Simulation summary

Within r²SCAN shifted to the HSE06 gap, NaSb5O8 (space group P-1) is found to have a direct absorption edge (α = 1 μm⁻¹) of 3.73 eV, a computed absorption threshold measured from the band-gap energy of 0.09 eV, a direct absorption edge (α = 10 μm⁻¹) of 4.12 eV, an optical absorption coefficient for vertical transitions at a wavelength of 589 nm of 0.00 per μm and an ideal solar cell efficiency for a 0.5 μm thick absorber with direct absorption only of 0.4 %.

Mo2Rh (space group I4/mmm) was studied in r2SCAN meta-GGA, where its resistivity–mean free path product along the worst axis equals 12.4 ×10⁻¹⁶ Ω m².

Ag5GaAl2 (space group Pbam) was studied in r2SCAN meta-GGA, where its Ag–Ga nearest-neighbor distance equals 2.80 angstrom, its Ag–Al nearest-neighbor distance equals 2.81 angstrom and its first-neighbor distance r(Ag–Ag) equals 2.85 angstrom.

MnTa2F12 (space group P-1) was studied in r²SCAN+U+rVV10, where its pressure derivative of the band gap equals -104 meV/GPa, its computed hydrostatic deformation potential of the gap (dE_g/dlnV) equals 2.23 eV, its computed aV (lowest direct gap) equals 2.49 eV, its d ln μ/d ln V of the magnetic moment μ equals 0.00 and its bulk modulus under hydrostatic loading equals 21.5 GPa.

Within r²SCAN+U, La2CuTiO6 (space group P2_1/c) is found to have an occupation n_5d per La atom of 1.1, a centre of gravity of the occupied La 5d states with respect to the top of the valence band of -3.08 eV, an occupation n_4f per La atom of 0.2, a centre of gravity of the occupied La 4f states with respect to the top of the valence band of -2.07 eV, an occupation n_3d per Cu atom of 9.2 and a centre of gravity of the occupied Cu 3d states with respect to the top of the valence band of -3.63 eV.

Within r2SCAN meta-GGA, CaPt2Si2 (space group P4/nmm) is found to have an interband imaginary permittivity ε″ at 3 eV of 6.9 and an interband imaginary permittivity ε″ at 5 eV of 6.3.

Within r2SCAN meta-GGA, Y2Ni4Al5 (space group Fmmm) is found to have an interband imaginary permittivity ε″ at 3 eV of 15 and an interband imaginary permittivity ε″ at 5 eV of 7.6.

Rb2Ni2PtSe4 (space group Fmmm) was studied in HSE06 hybrid DFT, where its computed energy gap equals 1.75 eV.